(10$\bar{1}$0) surface of GaN, capped with one OH per top-layer Ga and one H per top-layer N, after uptake of 8.1 HF per nm², surface unit cell of 0.99 nm²
functional: r2SCAN+rVV10
remark: a rebuilt layer, which a real surface needn't reach
mean Bader charge before the modification (lifted surface N bonded to 2 H of the added atoms): -1.51 e
mean Bader charge after the modification (lifted surface N bonded to 2 H of the added atoms): -1.15 e